Simulation summary

Task: estimate the optB88-vdW//rev-vdW-DF2 result for HCO adsorbed on Ru(0001) precovered with 5.9 O per nm² (1.02 nm² cell) (remark: the same calculation in rev-vdW-DF2 missed its lab check on clean surfaces; an adsorbed state may be short-lived).
Answer: adsorption energy relative to that on the clean surface (positive = destabilized) 0.03 eV